Simulation summary

* the reaction HCOOH* → CHOH* + O* on Ru(10-15) precovered with 1.8 acac per nm², 1.69 nm² cell, acac: acetylacetonate: rev-vdW-DF2 (remark: this method missed its lab check on clean surfaces' barriers; the barrier may be far too high, as the path may not begin at the reactant's lowest pose; the barrier may be too low, as DFT didn't follow the whole path; any barrier to entering the layer is left out) saddle-point energy with respect to the gaseous reactant -0.75 eV
* reaction Ir(MeCp)(chd)* → Ir(MeCp)* + chd* on Ir(211) precovered with 7.7 O per nm², 1.82 nm² cell, chd: 1,3-cyclohexadiene: optB88-vdW//rev-vdW-DF2 (remark: the same calculation in rev-vdW-DF2 missed its lab check on clean surfaces' barriers; the barrier may be far too high, as the path may not begin at the reactant's lowest pose; any barrier to entering the layer is left out; DFT didn't follow the whole path) saddle-point energy with respect to the gaseous reactant -1.69 eV
* the reaction RhCl(CO)2* → RhCl(CO)* + CO* on Rh(111) precovered with 11.9 Al per nm², 1.01 nm² cell: rev-vdW-DF2 (remark: this method missed its lab check on clean surfaces' barriers; the search may have missed a lower arrangement of the layer) saddle-point energy with respect to the gaseous reactant -3.42 eV, ΔETS relative to the clean surface (gas-phase reference for both) -0.13 eV
* SiH(CH3)3* dissociation into Si(CH3)3* + H* on the Mo(110) surface at an acac coverage of 2.3 nm⁻², 1.75 nm² cell, acac: acetylacetonate: RPBE//rev-vdW-DF2 (remark: the layer has a lower arrangement that the search missed) saddle-point energy with respect to the gaseous reactant 1.82 eV